Crystal	Space group	Functional	Result
BaPt2Zn4	P42/mnm, tetragonal	r²SCAN	Ba-5d N(E_F) per eV per Ba atom 0.34; Pt-5d N(E_F) per eV per Pt atom 0.15; Zn-3d N(E_F) per eV per Zn atom 0.006
La2AuZn16	R3m, rhombohedral	r²SCAN	La-5d N(E_F) per eV per La atom 0.79; La-4f N(E_F) per eV per La atom 0.094; Au-5d N(E_F) per eV per Au atom 0.057; Zn-3d N(E_F) per eV per Zn atom 0.006